First-principles data

r2SCAN+rVV10//rev-vdW-DF2 gives the reaction AlH3(N(CH3)3)* → AlH3* + N(CH3)3* on Al/Ni-terminated NiAl(110) precovered with 0.6 iPr-amd per nm² (1.64 nm² cell, iPr-amd: N,N'-diisopropylacetamidinate) (remark: the same calculation in rev-vdW-DF2 missed its lab check on clean surfaces' barriers; only an estimate, as no saddle converged; the clean surface's cell may differ in width; the clean surface's value is doubtful) a change in transition-state energy from the clean surface, with both energies relative to the gas of -0.03 eV.
ωB97M-V//ωB97X-D3(BJ) predicts that the gas-phase oxidative addition Ru(C2H5)Cp(CO) + HF → RuH(C2H5)CpF(CO) (remark: this method missed its lab check on transition metals' reaction enthalpies; a species has a lower, rearranged form; the path may end in a higher isomer of the product) has a H(products) − H(reactants) at 298 K of 31.9 kJ/mol, a ΔG_rxn (100 °C, 1 bar) of 82.9 kJ/mol, a ΔG_rxn (200 °C, 1 bar) of 96.9 kJ/mol, a ΔG_rxn (300 °C, 1 bar) of 110.9 kJ/mol and a ΔG_rxn (400 °C, 1 bar) of 124.9 kJ/mol.
PBEsol on r2SCAN+rVV10 geometries predicts that perovskite CaTiO3:(Bi,K) with 1 Bi and 1 K on the Ca sublattice, 8 formula units (lowest-energy configuration found, zero stress, Pmm2, pseudocubic axes a ≤ b ≤ c) (remark: this method missed its lab check; functionals give different space groups) has an optical relative permittivity parallel to a of 6.18, a bb component of the electronic dielectric tensor of 6.00 and a high-frequency relative permittivity parallel to the c axis of 5.60.
r2SCAN+rVV10 predicts that the reaction Ge-S + NH3 → Ge-NH2 + H-S of one molecule with one Ge-S bond in a-GeS2 (at a typical Ge–S–Ge linkage of 100°, breaking bond 2.22 Å, target Ge bonded to 4 S, leaving S to 2 Ge) (remark: not checked against measurements; a learned potential made the glass; other bonds change too) has a reactant complex energy with respect to the isolated molecule and the empty glass of -0.11 eV.
transition-state theory on ωB97M-V//r2SCAN+rVV10 with a CCSD(T) cluster correction gives the reaction O-H* + O-GeCl3* → (O)2GeCl2* + HCl (later ligand exchange; following O-H* + GeCl4 → O-GeCl3* + HCl; the grafted Ge is bonded to one O of the surface) on amorphous SiO2 with 4.1 OH groups per square nanometer (in-plane supercell area 1.45 nm²) (remark: r2SCAN+rVV10 missed its lab check on barriers; a higher saddle may lie on the way; one patch of a glass that a learned potential made) a log k (base 10, s⁻¹), 100 °C of -5.7, a log k (base 10, s⁻¹), 200 °C of -1.9, a log k (base 10, s⁻¹), 300 °C of 0.5 and a log k (base 10, s⁻¹), 400 °C of 2.3.
HSE06+D3(BJ) gives an O vacancy near the interface of amorphous Al2O3 on monolayer MoS2 (3-coordinate site (bonded to Al) in a-Al2O3, 2.1 Å away from interface 1, electron chemical potential at the single-layer MoS2 VBM, O2 molecules as reservoir) (remark: one site in one model; not converged with the cell's size; not checked against measurements) a ΔE_f, charge state +1 of 4.71 eV and a ΔE_f, charge state 0 of 6.37 eV.
optB88-vdW//rev-vdW-DF2 predicts that the reaction Al(CH3)2Cl2* + RuCl(CO)3* → Ru(CH3)Cl(CO)3* + Al(CH3)Cl2* on Al/Ru-terminated RuAl(110) (remark: the same calculation in rev-vdW-DF2 missed its lab check; a bond is so stretched that an adsorbate may be little more than its pieces; the barrier may be far too high, as the path may not begin at the reactant's lowest pose; the path may not begin at the reactant's pose) has an activation energy relative to the separately adsorbed reactants of 2.04 eV.
r2SCAN+rVV10 on rescaled rev-vdW-DF2 geometries predicts that TiN(100) with O in subsurface interstitial sites (least tightly bound of 4 adsorbed O per cell (5.6 per nm²), incorporated at its most favorable site 2.15 to 4.3 Å into the slab, with the others kept on the surface) (remark: the same calculation in rev-vdW-DF2 missed its lab check on pure metals; metastable, as a structure with a displaced host atom lies over 1 eV lower; reference state: metastable, as a structure with a displaced host atom lies lower) has an energy relative to the O adatom of 3.45 eV.
ωB97M-V/SMD//B3LYP-D4 gives the aqueous cleavage of the Ge-Si bond of Ge(OH)-Si at a corner of a ten-atom cage cut from silicon and capped with H, as on a (111) face, with Si elsewhere (a cluster model of SiGe) by F⁻ (3 extra explicit H2O, [etchant] = 1 M, direct route, no adduct) (remark: this method missed its lab check; the change with temperature is unreliable; ωB97M-V's barriers for Ge and SiGe are far above those from measured etch rates) a Gibbs energy of activation at 80 °C taken as the largest increase from the reactants or any preceding minimum of 159.2 kJ/mol and a base-10 logarithm of the per-bond Eyring rate in s⁻¹ at 80 °C and an etchant concentration of 1 mol L⁻¹ of -10.7.
HSE06 on r2SCAN geometries predicts that an In atom (bonded to 6 O; 3.91 Å from the defect) at interstitial H (charge +1; as a hydroxyl; nearest metals Ga at 2.3 Å, In at 2.4 Å, Ga at 2.6 Å, In at 3.0 Å and In at 3.4 Å) in non-crystalline In-Ga oxide of metal composition In:Ga = 2:1 (remark: such values missed their lab check, which had only other elements; a learned potential made the glass; the sign means little, as η is near 1) has a ¹¹⁵In quadrupolar coupling constant C_Q of 153 MHz.
transition-state theory on r2SCAN+rVV10 gives one Ar atom in amorphous ZrSiO4 (at one cell's bottleneck, in a ring of 3 Zr, 4 Si and 7 O atoms, centred 1.46 Å from the nearest atom of the undisturbed glass, closest contact Ar to O 2.47 Å) (remark: not checked against measurements; a learned potential made the glass; bonds of the glass change; uncertain by an order of magnitude or more; a real film may be far more permeable) a common logarithm of that cell's permeation coefficient in mol/(m s Pa) for a dilute gas at 25 °C of -65.0, a common logarithm of that cell's permeation coefficient in mol/(m s Pa) for a dilute gas at 200 °C of -46.3, a common logarithm of that cell's permeation coefficient in mol/(m s Pa) for a dilute gas at 400 °C of -36.8 and a common logarithm of that cell's permeation coefficient in mol/(m s Pa) for a dilute gas at 900 °C of -27.2.
DFT (r2SCAN) gives Ru diffusion along the Σ5 (210)[001] symmetric tilt grain boundary in fcc Rh (remark: this method missed its lab check; not relaxed in its magnetic state) an E_m of the substitutional Ru–Rh vacancy pair along [001] of 1.24 eV.
rev-vdW-DF2 predicts that the band of the rock of CH2 bonded to C and S (mixed with the rock of CH3 bonded to C; one mode per cell) at the reacting site after the step EtSH → SEt* + H* (EtSH dissociates at a bond to H) on bare W(110) (1.1 nm² cell) (remark: such values missed their lab check in r2SCAN+rVV10; the product may have lower forms) has a harmonic vibrational wavenumber ν̃ of 742 1/cm.
hybrid DFT (HSE06) predicts that interstitial Pt in 4H-SiC (P63mc) (4H polytype, charge +1, spin 1/2, about C1 symmetry, nucleus: Si with 4 C at 1.85 to 1.93 Å and 1 Pt at 2.53 Å, 1.87 Å from the atom with the most spin) has a Voronoi spin population of the atom of 0.011 electrons, a N_s↑ − N_s↓ in the atom's PAW sphere of -0.002 electrons, a p-orbital spin population in the atom's PAW sphere of -0.005 electrons and a d contribution to the site's PAW-sphere spin magnetisation of 0.007 electrons.
HSE06 on r2SCAN geometries predicts that an O atom (bonded to 2 In and 1 Ga; 2.60 Å from the defect) at an O vacancy (charge +2; the missing O was bonded to 2 In and 2 Ga; nearest metals Ga at 2.2 Å, Ga at 2.3 Å, In at 2.3 Å, In at 2.4 Å and Ga at 3.6 Å) in amorphous In-Ga oxide (In:Ga = 3:1) (remark: such values missed their lab check; a learned potential made the glass) has a ¹⁷O C_Q of 4.91 MHz.
PBEsol on HSE06 geometries predicts that the Ta(Zr)–Ca(Zr) pair in monoclinic zirconium(IV) oxide (P2_1/c, No. 14) (charge -2, spin 1/2, about C1 symmetry, nucleus: O with 3 Zr at 2.10 to 2.31 Å and 1 Ta at 2.24 Å, 2.24 Å from the atom with the most spin) has an a_iso(¹⁷O) of 0.75 MHz, a ¹⁷O dipolar hyperfine coupling T (A∥ = a_iso + 2T) of -3.41 MHz, an eQV_zz/h at the ¹⁷O nucleus of -1.20 MHz and a Voronoi spin population of the atom of 0.038 electrons.
one-shot HSE06 on r2SCAN+rVV10 orbitals and geometries predicts that a free-standing (101) film of 3 cation layers cut from monoclinic (P21/c) HfO2 (bare) (remark: not checked against measurements; the film left that phase as it relaxed, and what it became depends on the search; the k-mesh can miss a band edge) has a mean ionization potential (IP) of the top and bottom surfaces of 9.84 eV and a calculated VBM–CBM gap (counting any surface states) of 6.77 eV.
ωB97M-V//ωB97X-D3(BJ) predicts that the gas-phase ligand exchange Al(CH3)2Cl + SiF4 → Al(CH3)ClF + SiF3CH3 (remark: not checked against measurements) has a H(products) − H(reactants) at 298 K of -57.3 kJ/mol, a ΔG_rxn (100 °C, 1 bar) of -61.7 kJ/mol, a ΔG_rxn (200 °C, 1 bar) of -63.3 kJ/mol, a ΔG_rxn (300 °C, 1 bar) of -64.8 kJ/mol and a ΔG_rxn (400 °C, 1 bar) of -66.4 kJ/mol.
HSE06 on r2SCAN geometries gives an H atom (of a hydroxyl; nearest O at 0.977 and 1.98 Å; its O has In at 2.14 Å (which has 5 O), In at 2.20 Å (6 O)) at interstitial H (charge +1; as a hydroxyl; nearest metals In at 2.6 Å, Ga at 2.7 Å, In at 2.7 Å, In at 3.3 Å and In at 3.4 Å) in amorphous In-Ga-Zn-O (In:Ga:Zn = 10:1:1) (remark: such values missed their lab check, which had only other elements; a learned potential made the glass; includes a lasting rearrangement of the glass) a C_Q (e²qQ/h) of ²H of 0.261 MHz and an asymmetry parameter η of the electric field gradient tensor of 0.09.
binary-encounter-Bethe (BEB) theory on Hartree-Fock orbitals with an ωB97M-V threshold predicts that gaseous AlH(SiH3) (name: hydrido(silyl)aluminium) (remark: this method missed its lab check) has a peak value of the total electron ionisation cross-section Q_ion of 9.04 Å².
r2SCAN-D4//ωB97X-D3(BJ) gives the gas-phase dissociative ionization e⁻ + W(CO)4(NMe3) → W(CO)3(NMe3)⁺ + CO + 2 e⁻ (remark: not checked against measurements) a thermodynamic energy threshold E_thr at 0 K of 8.97 eV.
r2SCAN+rVV10 predicts that fluorinated anatase TiO2(001) (4.7 terminal F per nm²) with 0.8 HF per nm² adsorbed on it (1.28 nm² slab cell) (remark: a rebuilt layer, which a real surface needn't reach; from a provisional projection) has an initial mean ICOHP of intact Ti–O backbonds, surface Ti later bonded to 1 added F of -4.55 eV and a final-state average ICOHP of the unbroken back bonds to O of surface Ti atoms having 1 added F neighbors of -4.38 eV.
DFT (PBEsol) predicts that Al diffusion along the Σ7 (321)[-111] symmetric tilt grain boundary in bcc Mo (remark: the same calculation in r2SCAN missed its lab check) has a sum of migration energy along [-111] and any defect formation energy of 1.82 eV, a sum of migration energy along [1-45] and any defect formation energy of 3.40 eV, an activation energy in the easiest direction minus the bulk value of -2.45 eV and an activation energy in the easiest direction minus the bulk value, plus the segregation energy of -2.79 eV.
PBEsol on rescaled r2SCAN geometries gives the point defect H(i) in cubic nickel disilicide (NiSi2) (Fm-3m, No. 225) (another low-energy site, H coordinated by 1 Ni and 2 Si, 1.39 Å from the closest ideal Si lattice site) (remark: not checked against measurements) a relative energy E_rel with respect to the site most favoured by r2SCAN (H with 8 Si and 6 Ni neighbours, no zero-point correction) of 0.33 eV.
PBEsol ΔSCF on r2SCAN+rVV10 geometries predicts that an F atom (bonded to C) of intact adsorbed CF on (2×2)-O_hcp/Ru(0001) at θ_O = 0.25 (θ = 0.99 nm⁻²) (remark: its lab check passed, but had no case like this; at best metastable, as a reacted form is lower) has a F 1s core-level binding energy relative to E_F (calibrated against one experimental peak) of 685.76 eV.
PBE0-D3(BJ)//ωB97X-D3(BJ) gives the bimolecular gas-phase addition step Si2H6 + VOCl3 → V(SiH3O)(SiH3)Cl3 (remark: not checked against measurements; a species has a lower, rearranged form) a H(products) − H(reactants) at 298 K of -22.8 kJ/mol.
PBE0-D3(BJ)//ωB97X-D3(BJ) gives the vapor-phase conversion of TaH2Br3 and AlH3 into TaH3Br2 and AlH2Br by exchange of ligands (remark: not checked against measurements) a H(products) − H(reactants) at 298 K of -5.4 kJ/mol.
DFT (r2SCAN) gives an In atom (bonded to 6 O; 2.30 Å from the defect) at an O vacancy with one H 4.2 Å away (charge +1; as H on metal; the missing O was bonded to 3 In and 1 Zn; the metals nearest to the vacant site are In at 2.0 Å, In at 2.3 Å, In at 2.5 Å, Zn at 2.6 Å and Zn at 2.6 Å) in non-crystalline In-Zn oxide of metal composition In:Zn = 1:1 (remark: not checked against measurements; a learned potential made the glass; without the cell's charged background, about 0.2 eV higher per unit of positive charge; with the core hole its sign may differ) an initial-state In 1s core-level binding energy shift relative to the In average in the defect-free film of -0.13 eV and an initial-state ΔBE(In 1s) vs. the same atom without the defect of -0.27 eV.
DFT (PBEsol) predicts that Sn randomly substituted for Si in cubic cobalt disilicide (CoSi2) (Fm-3m, No. 225) (c = 5.8/100 per lattice site, or 9% relative to Si sites only) has an atomic RMSD from ideal lattice sites of 0.09 Å and a largest principal strain against the perfect crystal at equal volume, in any cell, uncertain by up to 2 points of 0.4 %.
DFT (r2SCAN) gives the N(O)–Ge(La) pair in hexagonal lanthanum sesquioxide (P-3m1, No. 164) (most stable geometry for each charge state) (remark: the supercell may bias an open shell's anisotropy; not checked against measurements) a slope of defect formation energy vs. (001) biaxial tensile strain, charge state +3, Fermi level at VBM of 158 meV/%, a lowest slope of formation energy vs. tensile strain among defect orientations, uniaxial stress along [100], charge +3, Fermi level at the valence band maximum of -45 meV/% and a maximum strain derivative of the defect formation energy over orientations, uniaxial tension along [100], charge state +3, Fermi level at the VBM of 88 meV/%.
r2SCAN+rVV10 gives wurtzite Zn0.67Mg0.33O with Ga on 8.33% of the cation sites and compensating vacancies on 4.17% of the cation sites (stress-free, one quasi-random Zn26Mg16Ga4O48 cell, single domain) a frozen-ion piezoelectric constant e33 of -0.39 C/m², an internal-strain term of e33 of 2.24 C/m² and a clamped-ion elastic stiffness C33 of 288 GPa.
HSE06-D3(BJ)//r2SCAN+rVV10 with a ωB97M-V cluster correction gives the etch step (*Ge)2(*GeH)Ge(NH2) + HCl(g) → (*Ge)2GeCl(NH2) + *GeH2 (HCl breaking the Ge-Ge dimer bond) on Ge(100)-(2×1), with one H on each dimer atom (1.28 nm² cell) (remark: r2SCAN+rVV10 missed its lab check on barriers; a higher saddle may lie on the way; a proton is already shared or passed in the adsorbed state) an energy barrier from the adsorbed reactants to the transition state of 1.99 eV.